Simulation summary

Q: What does mBEEF give for the point defect V_Mn^{×} in Cs3MnH5 (#140) (36-atom cell, μi = μi(pure element)) (remark: doubtful: it includes the strain energy of another functional's geometry)?
A: The defect formation energy is 5.18 eV.

Q: What does HSE06 give for the (010) surface of FeAsSe (P21/c) (5.8 Å film)?
A: The ionization energy is 4.98 eV.

Task: estimate the PBEsol result for the (101) surface of Zr4AlAs (P4/mcc) (4.2 Å film).
Answer: surface energy 1.82 J/m2

Q: What does HSE06 give for Zr4InC2S (#187)?
A: The density of states within about 0.4 eV of the Fermi level is 0.203 states/eV per atom.

Q: What does HSE06 give for a (010) film of ScZrZn2 (slab thickness ca. 14 Å, Miller indices {110} referred to the underlying cubic lattice)?
A: The work function is 4.08 eV.

Q: What does HSE06 give for ordered InAs0.2Sb0.8(100) surface (#82) (slab thickness = 5.1 Å)?
A: The computed band gap is 0.55 eV.

Q: What does MS-PBEl give for the point defect Te_Se (3-fold site) in Sb8Se3 (#12) (site fraction 1/9) (remark: doubtful: it includes the strain energy of another functional's geometry)?
A: The substitution energy is 0.08 eV.

Q: What does r2SCAN give for TaW(010) surface (#2) (slab thickness = 10.5 Å)?
A: The surface energy is 3.44 J/m2.